Calculated properties

SnSi4C5 in P3m1, +4.5% uniaxial strain along [11-20] by HSE06@PBE → calculated direct gap Eg,dir 3.440 eV
Si2GeSn in P-4m2, +0.75% biaxial strain in the (001) plane by LAK → calculated electronic band gap 0.69 eV
ZrHf2S5Te in #156, under biaxial strain of +0.8% in the (0001) plane by PBE+D3(BJ) → mean density of states in a window of roughly ±0.2 eV centred on EF 0.154 states/eV per atom, total energy per atom referenced to zero strain 1.209 meV/atom, mean biaxial stress (tension positive) 1.036 GPa
tetragonal CaTiO3 in I4/mcm, -2.4% biaxial strain in the (001) plane by DFT (r2SCAN) → total energy per atom referenced to zero strain 14.76 meV/atom, mean biaxial stress (tension positive) -8.727 GPa